Crystal & Space group & Case & Method & Remark & Result & observed \\
\hline
AgGaCl$_4$ & I$\bar{4}$, no. 82 & - & LDA & doubtful: it relaxed to a cell whose proportions differ from the given one's by over 8% & average volume per atom 24.6 A^3/atom & - \\
AgSc$_2$AsSe$_2$ & I$\bar{4}$m2, no. 119 & +1% uniaxial strain parallel to [100] & r2SCAN & - & static relative permittivity 10.0 & - \\
CsNaLiTaS$_4$ & I$\bar{4}$, no. 82 & under an applied pressure of 4 GPa & r2SCAN & without LO-TO splitting & maximum zone-center phonon frequency (no LO-TO splitting) 451 cm-1 & - \\
Zr$_2$Pd$_4$HgAu & Cmmm, no. 65 & - & GAM & - & average volume per atom 18.0 A^3/atom & - \\
Cu$_2$Ni$_2$AgAuIn$_4$ & Cm, no. 8 & - & r2SCAN & - & formation enthalpy -0.11 eV atom⁻¹ & - \\
ZrPtGe & F$\bar{4}$3m, no. 216 & - & PET-OMat-S (machine-learned potential) & - & polycrystalline shear modulus in the Voigt-Reuss-Hill approximation 57.12 GPa; polycrystalline Young's modulus (Hill) 151.1 GPa; elastic stiffness constant C$_{11}$ 198.3 GPa; elastic stiffness constant C$_{12}$ 113.3 GPa; elastic stiffness constant C$_{44}$ 69.67 GPa; polycrystalline Poisson's ratio ν (Hill average) 0.322 & - \\
Sc$_3$InS$_6$ & R3, no. 146 & - & PBEsol & - & average volume per atom 20.9 A^3/atom & - \\
W$_4$Nb$_7$Mo & I4/mmm, no. 139 & - & BEEF-vdW & - & average volume per atom 17.2 A^3/atom & - \\
Hg$_2$SiTe$_4$ & I$\bar{4}$2m, no. 121 & - & HSE06 & - & calculated lowest direct bandgap 1.393 eV & - \\
In2Al4P5Sb & P3m1 & - & PET-OMAD-S (machine-learned potential) & - & lowest optical phonon frequency at Γ (imaginary shown as negative) 35.62 cm-1; lattice thermal conductivity (κ$_{xx}$ + κ$_{yy}$ + κ$_{zz}$)/3 at 300 K 16.24 W/m·K; phonon thermal conductivity κ$_{ph}$ in the plane normal to c at 300 K 20.23 W/m·K; lattice thermal conductivity parallel to c (300 K) 8.277 W/m·K; Tr(κ$_L$)/3 at 300 K with zero isotopic mass variance 16.30 W/m·K & - \\
Sr4GeSeI2 & P2/m & on the lattice of Sr4GeTeI2 & TM & - & calculated band gap E$_g$ 0.20 eV & - \\
Si5C3Ge2 & I-4m2 & -1.6% biaxial strain in the (001) plane & PBEsol & - & a 3.278 angstrom; lattice parameter c 25.20 angstrom; mass density 3.946 g/cm^3; nearest-neighbor distance averaged over all atoms 2.032 angstrom; shortest C–neighbor distance in the first coordination shell 1.920 angstrom; longest center-to-vertex distance in the C coordination polyhedron 1.940 angstrom & - \\
InGa4P2As3 & R3m & - & LDA & - & electron band mass 0.03 m_0 & - \\
Mg$_3$IrAu$_2$ & P4/mmm, no. 123 & - & PBEsol & - & formation enthalpy -0.48 eV atom⁻¹ & - \\
In4P2AsSb & P3m1 & at 1 GPa & CHGNet 0.3.0 (machine-learned potential) & - & average volume per atom 28.5 A^3/atom & - \\
Li$_2$Ga$_2$S$_3$Se & C2, no. 5 & [001], [010] shear strain component = +2.25% & PBEsol & - & calculated band gap E$_g$ 2.73 eV & - \\
Ag$_3$CuCl$_4$ & I$\bar{4}$2m, no. 121 & (100) in-plane biaxial strain of +2.4% & MACE-MPA-0 (machine-learned potential) & - & energy difference ΔE with respect to the unstrained lattice 1.316 meV atom⁻¹; mean in-plane stress σ$_∥$ (positive = tensile) 0.359 GPa & - \\
Mg$_2$SeTe & P4/mmm, no. 123 & - & PBEsol & doubtful & m$_h$* (harmonic average over directions) 0.315 m_0 & - \\
YScAs2O8 & I-4m2 & - & r2SCAN & - & electron band mass 0.57 m_0 & - \\
PdNi$_2$Tl & P4/mmm, no. 123 & - & HSE03 & - & net magnetization 0.44 μB per atom & - \\
YScIn2N4 & P4mm & -1% uniaxial strain along [001] & r2SCAN & - & energy difference ΔE with respect to the unstrained lattice 0.989 meV atom⁻¹; uniaxial stress (+ tensile, − compressive) -2.403 GPa & - \\
Sc$_2$O$_2$S & P$\bar{3}$m1, no. 164 & - & LAK & - & formation enthalpy -3.36 eV atom⁻¹ & Sc2O2S (hexagonal, P63/mmc): formation enthalpy -1828 kJ/mol (298 K) \\
Cu$_2$GeS$_3$ & Imm2, no. 44 & +1.2% uniaxial strain parallel to [001] & r2SCAN+rVV10 & - & average volume per atom 18.1 A^3/atom & - \\
LiCa$_2$PSe & P4/mmm, no. 123 & biaxially strained by -4.5% in the (001) plane, cell otherwise fixed & r2SCAN & - & lowest optical phonon frequency at Γ (imaginary shown as negative) -84.64 cm-1; direction-averaged optical dielectric constant 6.193; directionally averaged long-wavelength refractive index 2.489 & - \\
BiIn3Se6 & Pm & on the lattice of BiSb3Se6 & LDA & doubtful: the gap is so narrow that the bands may be crossed or inverted & calculated band gap E$_g$ 0.09 eV & - \\
Cs2POF5 & I4mm & - & HSE06 & - & calculated band gap E$_g$ 6.35 eV & - \\
LiTiRhPb & F$\bar{4}$3m, no. 216 & [001] axis strained by +1%, remaining dimensions unchanged & r2SCAN & - & energy difference ΔE with respect to the unstrained lattice 0.815 meV atom⁻¹; uniaxial stress (+ tensile, − compressive) 1.611 GPa & - \\
PdGe & P2$_1$3, no. 198 & under an applied pressure of 10 GPa & HSE06 & without LO-TO splitting & maximum zone-center phonon frequency (no LO-TO splitting) 207 cm-1 & - \\
FrLi$_3$S$_2$ & P$\bar{3}$m1, no. 164 & (10$\bar{1}$0) in-plane biaxial strain of +2% & r2SCAN & - & lowest optical phonon frequency at Γ (imaginary shown as negative) -49.81 cm-1; direction-averaged optical dielectric constant 2.736; directionally averaged long-wavelength refractive index 1.654 & - \\
Na$_2$HgSiS$_4$ & I$\bar{4}$2m, no. 121 & - & HISS & - & calculated lowest direct bandgap 3.428 eV; m$_h$* (harmonic average over directions) 1.253 m_0; polycrystalline shear modulus in the Voigt-Reuss-Hill approximation 10.50 GPa; polycrystalline Young's modulus (Hill) 29.14 GPa; elastic stiffness constant C$_{11}$ 56.80 GPa; elastic stiffness constant C$_{12}$ 43.22 GPa & - \\
Rb$_2$Ca$_2$H$_4$ClF & I4/mmm, no. 139 & - & LDA & - & calculated band gap E$_g$ 2.44 eV & - \\
SnCd$_2$Hg$_2$Se$_5$ & I$\bar{4}$m2, no. 119 & - & HSE06 & - & calculated band gap E$_g$ 0.54 eV & - \\